First-principles data

Calculations on K2NaAlF6 [Fm-3m] with CHGNet 0.3.0 (machine-learned potential) yield a shear modulus (Hill average) of 23.50 GPa, a Young's modulus (Hill average) of 59.51 GPa, an elastic constant C11 of 72.68 GPa, an elastic constant C12 of 27.26 GPa, an elastic constant C44 of 24.04 GPa and a Poisson's ratio (Hill average) of 0.266.